First-principles data

WC run on hafnium cobalt nickel silicide (HfCoNiSi₂) (space group I4̄m2, no. 119), ε_biax = -0.8% in the (001) plane finished: DOS within ~0.2 eV of EF = 0.730 states/eV per atom
DFT-PBEsol run on CoFe intermetallic (space group P6̄m2, no. 187) (remark: not the ground state) finished: DOS within ~0.2 eV of EF = 1.539 states/eV per atom, spin polarization P close to the Fermi level = -60.58 %, largest local magnetic moment (spin contribution) = 2.423 μB; vs lab value: Fe0.5Co0.5 (alloy): ordered moment 2.9 μB (for Fe, neutron diffraction)
DFT-PBE run on ZrWN2 (space group P-6m2), at 7.5 GPa finished: DOS within ~0.2 eV of EF = 0.201 states/eV per atom
r²SCAN+SOC run on mercury lead tin sulfide (Hg₂PbSnS₄) (space group Cmmm, no. 65) finished: DOS within ~0.2 eV of EF = 0.236 states/eV per atom
DFT-PBEsol run on CdSn₄SSe₄ (space group Imm2, no. 44) finished: DOS within ~0.2 eV of EF = 0.025 states/eV per atom
DFT-PBE run on platinum palladium nickel silicide (Pt₂PdNiSi₄) (space group Pm, no. 6), (100)-plane biaxial strain: +2.4%, cell clamped out of plane finished: DOS within ~0.2 eV of EF = 0.331 states/eV per atom, strain energy Es = 18.27 meV/atom, mean in-plane stress (negative in compression) = 7.863 GPa
DFT-PBEsol run on SnBiSbSe₄ (space group R3m, no. 160), uniaxial strain ∥ [0001]: +1% finished: DOS within ~0.2 eV of EF = 0.322 states/eV per atom, strain energy Es = 0.280 meV/atom, uniaxial stress σ (positive in tension) = 0.224 GPa
DFT-PBE run on YVB4 (space group Pmmm) finished: DOS within ~0.2 eV of EF = 0.240 states/eV per atom
DFT-PBE run on lead tin selenide (PbSnSe₃) (space group R3m, no. 160) finished: DOS within ~0.2 eV of EF = 0.283 states/eV per atom
DFT-PBEsol run on NiIr intermetallic (space group R3̄m, no. 166) finished: DOS within ~0.2 eV of EF = 1.539 states/eV per atom, ⟨vF⟩ = 3.437 10⁵ m/s
DFT-PBE run on HgCu₂ intermetallic (space group P3̄m1, no. 164) finished: DOS within ~0.2 eV of EF = 0.303 states/eV per atom
DFT-PBEsol run on Ti₂CSi (space group R3̄m, no. 166), ε_biax = +0.75% in the (101̄0) plane finished: DOS within ~0.2 eV of EF = 0.484 states/eV per atom, ⟨vF⟩ = 3.970 10⁵ m/s, strain energy Es = 1.612 meV/atom, mean in-plane stress (negative in compression) = 2.527 GPa
DFT-r2SCAN run on molybdenum titanium niobium nitride (MoTi₃NbN₅) (space group I4mm, no. 107) finished: DOS within ~0.2 eV of EF = 0.472 states/eV per atom
DFT-PBE run on copper manganese oxide (CuMnO₂) (space group C2/m, no. 12), uniaxial strain ∥ [010]: +1.5% (remark: doubtful) finished: DOS within ~0.2 eV of EF = 0.110 states/eV per atom, spin polarization P close to the Fermi level = 73.18 %
DFT (LDA) run on VNbCSi (space group R3m, no. 160), ε_biax = -1% in the (0001) plane finished: DOS within ~0.2 eV of EF = 0.934 states/eV per atom, ⟨vF⟩ = 3.352 10⁵ m/s
AM05 run on LuCoMnO4 (space group R3m) (remark: doubtful) finished: DOS within ~0.2 eV of EF = 0.431 states/eV per atom, spin polarization P close to the Fermi level = -81.68 %
DFT-r2SCAN run on CaCu5-type SrCu₅ (space group P6/mmm, no. 191) finished: DOS within ~0.2 eV of EF = 0.457 states/eV per atom
DFT-PBE run on mercury gallium aluminum sulfide (Hg₂GaAlS₄) (space group I4̄, no. 82) finished: DOS within ~0.2 eV of EF = 0.697 states/eV per atom
DFT-PBEsol run on zirconium aluminum carbide (ZrAlC₂) (space group P4/mmm, no. 123) finished: DOS within ~0.2 eV of EF = 0.608 states/eV per atom, ⟨vF⟩ = 4.449 10⁵ m/s
DFT-PBEsol run on ZnSbBiS (space group P4/nmm, no. 129), pressurized to 3 GPa finished: DOS within ~0.2 eV of EF = 0.176 states/eV per atom
DFT (LDA) run on niobium titanium molybdenum nitride (NbTiMoN₃) (space group Amm2, no. 38), (001)-plane biaxial strain: +1.6%, cell clamped out of plane finished: DOS within ~0.2 eV of EF = 0.119 states/eV per atom, strain energy Es = 13.33 meV/atom, mean in-plane stress (negative in compression) = 13.52 GPa
optB88-vdW run on Na2F3 (space group R-3c) finished: DOS within ~0.2 eV of EF = 1.845 states/eV per atom
rSCAN run on B2 NiAl (space group Pm-3m), +1.5% biaxial strain in the (111) plane finished: DOS within ~0.2 eV of EF = 0.404 states/eV per atom, ⟨vF⟩ = 7.235 10⁵ m/s, strain energy Es = 6.474 meV/atom, mean in-plane stress (negative in compression) = 5.717 GPa
DFT (LDA) run on CdZnPBr (space group R3m) finished: DOS within ~0.2 eV of EF = 0.132 states/eV per atom, ⟨vF⟩ = 5.923 10⁵ m/s